Computed values

[r2SCAN] rhombohedral ZrHf4Nb3N8 [R3m], 10 GPa: electronic DOS in a window of about ±0.4 eV centered on the Fermi energy = 0.306 states/eV per atom
[PBE+D3(BJ)] hexagonal TaMoS4 [P-6m2], (0001) biaxial strain, ε = +3%: cell length a = 3.323 Å, lattice constant c = 11.92 Å, mass density = 5.903 g cm⁻³, average nearest-neighbor distance = 2.456 Å, minimum distance from Mo to its nearest neighbors = 2.440 Å, distance from molybdenum to the furthest atom in its first coordination sphere = 2.440 Å
[r2SCAN] cubic Pb4TeSe3 [Pm-3m], uniaxial [111] strain of -3.6%: average volume per atom = 30.6 Å3/atom
[PBE] trigonal TiWAl2 [P3m1]: electronic DOS in a window of about ±0.4 eV centered on the Fermi energy = 0.858 states/eV per atom